First-principles data

| Formula | System | Method | Remark | Ionisation energy (vertical) [eV] | Adiabatic ionization potential [eV] | E(neutral) − E(anion) with both at the neutral equilibrium geometry [eV] | AEA [eV] | Vertical detachment energy of the anion [eV] |
|---|---|---|---|---|---|---|---|---|
| gaseous SrMe | name: methylstrontium | B2GP-PLYP-D3(BJ)//ωB97X-D3(BJ) | not checked against measurements | 5.17 | 5.16 | 0.80 | 0.84 | 0.83 |